DFT results

[r2SCAN meta-GGA] Fe₆AlAsN₂ (I-42m), (100) surface plane, slab thickness = 7.8 Å (remark: doubtful): work function = 4.12 eV
[DFT-LDA] CuSnO₂ (P4mm), freestanding sheet, 1 monolayer (remark: doubtful): work function = 5.41 eV
[GGA-PBEsol] W2Mo (I4/mmm), (001) surface, 18.9 Å film: work function = 4.21 eV
[GGA-PBEsol] SrCu₂Ga (R-3m), (11-20) surface plane, slab thickness = 4.2 Å: work function = 3.31 eV
[GGA-PBEsol] TiSi (titanium monosilicide) (Fm-3m), (110) surface plane, slab thickness = 7.2 Å: work function = 4.51 eV
[DFT-LDA] CuGaAl (F-43m), (110) surface plane, slab thickness = 8.1 Å: work function = 4.88 eV
[GGA-PBEsol] Co₂NiSi₆ (Immm), (100) surface plane, slab thickness = 5.7 Å: work function = 4.95 eV
[GGA-PBE] PtNiGe₂ (P2₁/m), (010) surface plane, slab thickness = 3.6 Å: work function = 4.88 eV
[GGA-PBE] NbW2Si6 (C2/m), (100) surface, 4.0 Å film: work function = 4.66 eV
[r2SCAN meta-GGA] ThReB4 (Cmmm), (010) surface, 9.5 Å film: work function = 3.12 eV
[r2SCAN meta-GGA] ScVAl2 (Pmmm), (110) surface, 9.1 Å film: work function = 3.89 eV
[GGA-PBE] WCr₂Si₆ (C222), (001) surface plane, slab thickness = 19.2 Å (remark: doubtful): work function = 4.22 eV
[GGA-PBE] WTiC₂, thin (11-20)-oriented layer, film thickness ~8 Å, {110}-oriented with respect to the parent cubic axes, Nb in place of the outermost Ti: work function = 4.09 eV
[DFT-LDA] W (wolfram), thin (001)-oriented layer, thickness: approx. 14 Å: work function = 4.42 eV
[DFT-LDA] white tin (elemental tin), (100) surface plane, slab thickness = 8.7 Å: work function = 4.47 eV; vs measured: work function 4.4 eV ((100) face)
[GGA-PBEsol] NiCu (P-6m2), (11-20) surface plane, slab thickness = 4.9 Å: work function = 4.60 eV
[WC] TiGa3 (Pm-3m), (111) surface, 11.4 Å film: work function = 4.33 eV
[GGA-PBEsol] NbCrGe (P-62m), (10-10) surface plane, slab thickness = 11.6 Å (remark: doubtful): work function = 4.41 eV
[GGA-PBE] CeS (cerium monosulfide), thin (110)-oriented layer, thickness ≈ 10 Å, Mn substituted for the outermost Ce (remark: doubtful): work function = 4.43 eV
[DFT-LDA] GeIn₂Te₄ (R3m), freestanding sheet, 1 monolayer (remark: doubtful): work function = 5.32 eV
[AM05] NiPt (P-6m2), (11-20) surface, 9.4 Å film: work function = 4.66 eV
[GGA-PBE] ScCd₃, thin (0001)-oriented layer, thickness ≈ 7 Å, Mg substituted for the outermost Cd: work function = 3.87 eV
[GGA-PBEsol] rock-salt yttrium monosulphide (Fm-3m), (001) surface plane, slab thickness = 5.5 Å: work function = 2.73 eV
[DFT-LDA] TaW, thin (100)-oriented layer, thickness ≈ 8 Å, Mo substituted for the outermost Ta: work function = 3.69 eV
[r2SCAN meta-GGA] ScGaS₃ (P3m1), freestanding sheet, layer count 3 (remark: doubtful): work function = 7.53 eV
[r2SCAN meta-GGA] LiAg3Pd2H4 (Amm2), (010) surface, 6.9 Å film: work function = 4.50 eV
[r2SCAN meta-GGA] RuRhAl₂ (P4/mmm), (110) surface plane, slab thickness = 10.5 Å: work function = 4.76 eV
[PW91] LiAg, (110) film, about 11 Å thick: work function = 3.51 eV
[r2SCAN+rVV10] TiCoNiSi₆ (I4mm), (100) surface plane, slab thickness = 7.3 Å: work function = 4.78 eV
[GGA-PBEsol] W₃GeSi₅ (Fmm2), (010) surface plane, slab thickness = 13.7 Å: work function = 4.45 eV
[GGA-PBE] BaIn4, (100) film, about 7 Å thick: work function = 3.78 eV
[r2SCAN meta-GGA] TaMoCN (P-6m2), (11-20) surface plane, slab thickness = 7.3 Å: work function = 3.93 eV